Lu$_2$Co(SO$_4$)$_2$(TeO$_3$)$_2$ (P-1), absolute temperature 600 K by r2SCAN+U → lattice thermal conductivity within one 100 nm grain (a) 1.4 W/(m K), lattice thermal conductivity within one 100 nm grain (b) 0.91 W/(m K), lattice thermal conductivity within one 100 nm grain (c) 0.98 W/(m K)
BaC$_2$ (barium acetylide) (C2/c), p-type carriers by r2SCAN+SOC → highest power factor over relaxation time (300 K) 21 ×10¹⁰ W/(m K² s), highest power factor over relaxation time (600 K) 33 ×10¹⁰ W/(m K² s), highest power factor over relaxation time (900 K) 35 ×10¹⁰ W/(m K² s)
LiNbWO6 (P-421m), holes by HSE06+SOC → Seebeck coefficient at 600 K (doping 1e+18 per cm³) 692 μV/K, Seebeck coefficient at 600 K (doping 1e+19 per cm³) 494 μV/K, Seebeck coefficient at 600 K (doping 1e+20 per cm³) 297 μV/K, Seebeck coefficient at 600 K (doping 1e+21 per cm³) 111 μV/K
CaPdP2O7 (Imma), at 600 K by DFT (r2SCAN) → frequency below which heat is carried (50%) 66 cm-1, frequency below which heat is carried (90%) 253 cm-1